Simulation summary

At the r2SCAN+rVV10 level, the ligand transfer O* + TiF4 → O-TiF3* + F*, which hands F to a top Al atom (originally bonded to 3 O) on bare α-Al2O3(0001) (1.37 nm² cell) shows a Bader charge of the reacting O at the TS of -1.57 e, a Bader charge of the reacting Al at the TS of 2.59 e, a Bader charge of the reacting Ti at the TS of 2.40 e and a Bader charge of the reacting F at the TS of -0.87 e.

According to r2SCAN+rVV10, the reaction Ni(CO)4 → Ni(CO)3* + CO (neutral ligand's displacement) on α-cristobalite SiO2(101) with 4.9 single silanols per nm² (1.63 nm² cell) has a net Bader charge of the reacting O atom at the saddle point of -1.45 e, a net Bader charge of the reacting Ni atom at the saddle point of 0.60 e and a net Bader charge of the reacting C atom at the saddle point of 1.17 e.

At the r2SCAN+rVV10 level, the reaction O-H* + O-Si(SiCl3)Cl2* → (O)2Si(SiCl3)Cl* + HCl (later ligand exchange; following O-H* + Si2Cl6 → O-Si(SiCl3)Cl2* + HCl; the grafted Si is bonded to one OH of the surface; SiCl3 = trichlorosilyl) on monoclinic HfO$_{2}$($\bar{1}$11) hydroxylated to 2.3 terminal OH/nm² and 2.3 bridging OH/nm² (1.31 nm² supercell) (remark: a surface group had already gained or lost an atom, unlike in the equation; the saddle covers only part of the step; the starting fragment isn't quite the equation's; charges from the smooth valence density) shows a q$_{Bader}$(reacting O) at the TS of -1.45 e, a q$_{Bader}$(reacting H) at the TS of 0.54 e, a q$_{Bader}$(reacting Si) at the TS of 2.12 e and a q$_{Bader}$(reacting Cl) at the TS of -0.60 e.

At the r2SCAN+rVV10 level, the etch step *Zr + *OH + HBr(g) → *Zr-Br + H2O(g) (HBr turning OH into H2O; once the site has reacted with 1 HBr) on clean m-ZrO$_{2}$ (001) surface (1.07 nm² surface cell) (remark: the path doesn't form the gaseous product; the surface is metastable, as it has a lower form; charges from the smooth valence density) shows a net Bader charge on the O atom involved in the reaction at the transition state of -1.32 e, a net Bader charge on the Br atom involved in the reaction at the transition state of -0.42 e and a net Bader charge on the H atom involved in the reaction at the transition state of 0.38 e.

According to r2SCAN+rVV10, the etch step *W + *OH + HF(g) → *W-F + H2O(g) (HF turning OH into H2O; once the site has reacted with 1 HF) on bare monoclinic WO3(001) (1.08 nm² cell) has a Bader charge of the reacting O at the TS of -1.20 e, a Bader charge of the reacting F at the TS of -0.74 e and a Bader charge of the reacting H at the TS of 0.70 e.